First-principles data

Crystal & Space group & Method & Remark & Second-order elastic constant C33 [GPa] & Second-order elastic constant C44 [GPa] & Poisson's ratio from the Hill-averaged bulk and shear moduli & Longitudinal acoustic velocity (polycrystalline average) [km s⁻¹] & Polycrystalline shear wave velocity [km s⁻¹] & θD^el [K] & measured \\
\hline
MnTe & P63/mmc & LDA & not the ground state & 70.44 & 43.26 & 0.239 & 3.622 & 2.122 & 254.2 & MnTe (hexagonal, P63/mmc): longitudinal speed of sound = 3.32 km/s (306 K, in 40 kOe magnetic field), transverse speed of sound = 1.73 km/s (321 K, in 40 kOe magnetic field), Debye temperature = 160 K \\